{"formula": "P6/mmm Li3N(10-10) on P-3m1 CaZn2P2(0001)", "xc": "r²SCAN+rVV10 with HSE06 band edges", "valence band offset E_v(Li3N) − E_v(CaZn2P2) [eV]": 0.0836, "conduction band offset E_c(Li3N) − E_c(CaZn2P2) [eV]": 0.594}
{"formula": "orthorhombic ScAlN2(010) [wurtzite (10-10)] covered by tetragonal Zr3GeO8(001)", "xc": "r²SCAN+rVV10 with HSE06 band edges", "valence band offset E_v(Zr3GeO8) − E_v(ScAlN2) [eV]": -2.24, "conduction band offset E_c(Zr3GeO8) − E_c(ScAlN2) [eV]": -0.733}